DFT results

Task: estimate the r2SCAN meta-GGA result for interstitial H near the interface of SiO2 on the polar faces of GaN (5.0 Å into the GaN from interface 1, the Ga face, (0001), of GaN against SiO2, bonded to 1 N at charge +1, bonded to 3 Ga at charge -1, Fermi level at the VBM of GaN, against H2 molecules) (remark: one site in one model; not checked against measurements).
Answer: defect formation energy E_f for q = +1 -0.22 eV, defect formation energy E_f for q = 0 2.88 eV and defect formation energy E_f for q = -1 4.26 eV

Q: What does RPBE//rev-vdW-DF2 give for AlH(N(CH3)3) adsorbed on Al/Rh-terminated RhAl(110) (remark: the same calculation in rev-vdW-DF2 missed its lab check)?
A: The energy of formation from Al(s), CH4(g), NH3(g) and H2(g) is 1.76 eV.

Q: What does rev-vdW-DF2 give for SiH3(ads) on Si-terminated t-MoSi2(112) (F precoverage = 14.5 nm⁻²) (cell cross-section 1.24 nm^2) (remark: this method missed its lab check on clean surfaces; the surface itself rearranges; the layer rearranges into a higher form than its reference, and a lower one may exist; an adsorbed state may be short-lived; the layer has a lower arrangement that the search missed; may include a further rebuilding of the surface)?
A: The E_f (vs. SiH4(g), H2(g)) is 0.11 eV and the ΔE_ads relative to the clean surface (positive = weaker adsorption) is 0.89 eV.

Task: estimate the rev-vdW-DF2 result for Cp adsorbed on Si-terminated CoSi2(111) (remark: this method missed its lab check).
Answer: E_f (vs. CH4(g), H2(g)) 5.40 eV